Simulation summary

rev-vdW-DF2 predicts that B1 cadmium(II) telluride has a density of 7.107 g/cm³, a mean distance to the nearest neighbour of 3.038 Å, a lattice constant a of 6.076 Å and a mean distance from the Cd site to its 3 nearest neighbours of 3.038 Å. When CdTe (F-43m) is measured, the density is 5.86 g/cm³ (300 K).
PBEsol predicts that Ta2CrC3 in Immm has a density of states within about 0.2 eV of the Fermi level of 0.379 states/eV per atom, a spin polarisation near the Fermi level of 19.01 % and a largest spin moment on one atom of 2.031 μB.
rSCAN predicts that AsGa3P2 in I-4m2 has a calculated smallest direct gap of 1.728 eV.
LDA predicts that In3AlO6 in R3 (remark: doubtful: it includes the strain energy of another functional's geometry) has a formation energy of -2.27 eV per atom.
PBE predicts that C3SiTaTi in C222 has a volume of 12.7 Å³ per atom.
PBEsol gives Nb3O8Zr in Cmmm ((010) in-plane biaxial strain of +1.2%) an energy relative to the unstrained cell of 4.897 meV/atom and a mean in-plane stress, positive in tension of 6.089 GPa.
PBEsol predicts that tetranickel nitride in P-43m ((001) in-plane biaxial strain of +1%) has a calculated band gap of 0.00 eV.
LDA predicts that Cl3Ge2Mg2N3 in R3 (+3.6% biaxial (10-10) strain at constant perpendicular cell length) has an electron effective mass of 0.32 electron masses.
PBEsol predicts that HgPd3 in I4/mmm has a density of 13.72 g/cm³, a mean distance to the nearest neighbour of 2.811 Å, a lattice constant a of 3.975 Å, a lattice constant c of 7.963 Å and a mean distance from the Pd site to its 12 nearest neighbours of 2.813 Å.
PBEsol gives silicon(IV) oxide in Cc (uniaxial strain ∥ [010]: -1.2%) an electron effective mass of 0.55 electron masses. In experiments on SiO2 (amorphous), the electron mass is 0.5 m_e (film, tunnelling effective mass, thermally grown thin oxide, Fowler-Nordheim tunnelling).
SCAN predicts that Co2GeSi in Pmn21 has a density of states within about 0.2 eV of the Fermi level of 0.244 states/eV per atom, a spin polarisation near the Fermi level of 2.27 % and a largest spin moment on one atom of 0.616 μB.
PBEsol predicts that AlLa2O6Sc in C2/m ((100) in-plane biaxial strain of +3%) has a volume of 12.4 Å³ per atom.